DFT results

crystal & symmetry & case & functional & remark & result \\
\hline
orthorhombic Ca6As3O2 & Fmmm & germanium incorporated on the arsenic sublattice (8-fold site), 1 of 9 replaced & r2SCAN & - & a-axis lattice constant 6.491 Å; unit-cell edge length b 6.495 Å; c lattice constant 23.50 Å; mean distance between the dopant and its 8 nearest neighbours 3.101 Å; relative change in volume per atom 0.593 % \\
rhombohedral Y3ScO6 & R-3 & germanium incorporated on the scandium sublattice (site 1 of 2), 1 of 4 replaced & HSE06 & - & a-axis lattice constant 9.432 Å; c lattice constant 10.89 Å; mean distance between the dopant and its 6 nearest neighbours 2.085 Å; relative change in volume per atom -0.254 % \\
tetragonal CoPdZn6 & P4/mmm & iron incorporated on the palladium sublattice, 1 of 4 replaced & r2SCAN & - & a-axis lattice constant 3.829 Å; c lattice constant 7.233 Å; mean distance between the dopant and its 12 nearest neighbours 2.666 Å; relative change in volume per atom 0.855 % \\
triclinic Cu3Nb2O8 & P-1 & cerium incorporated on the niobium sublattice, 1 of 4 replaced & PBEsol & not the ground state & a-axis lattice constant 5.345 Å; unit-cell edge length b 5.445 Å; c lattice constant 6.072 Å; mean distance between the dopant and its 6 nearest neighbours 2.253 Å; relative change in volume per atom 3.734 % \\